According to DFT-HSE06, NbGeAs (P4/nmm) has a density of states within about 0.2 eV of the Fermi energy of 0.181 states/eV per atom.

At the OFR2 level, Au2GaMn (Fm-3m) shows a density of states within about 0.2 eV of the Fermi energy of 0.398 states/eV per atom, a mean carrier speed at the Fermi energy of 8.288 10⁵ m/s, a spin polarization around the Fermi energy of -22.38 % and a max. atomic spin moment m_s of 3.913 Bohr magnetons.